Calculated properties

Cu3Ir3S8 [R-3m] by DFT-r2SCAN => calculated Eg 0.00 eV
SnAs3 [Pmm2] by DFT-r2SCAN => calculated Eg 0.00 eV
CeHIBr [P-3m1] by r²SCAN+rVV10 => calculated Eg 0.91 eV
NiPdPtGa [F-43m] by DFT-r2SCAN => calculated Eg 0.00 eV
Bi(SO3)F [P21/m] by DFT-HSE06 => calculated Eg 4.63 eV
Tl2Cu2ThSe4 [C2/m] by DFT-HSE06 => calculated Eg 1.75 eV
SmCoSi [P4/nmm] by DFT-r2SCAN (remark: 4f levels left out) => calculated Eg 0.00 eV
Na3Mn2PaTe6 [C2/m] by r²SCAN+rVV10 => calculated Eg 0.91 eV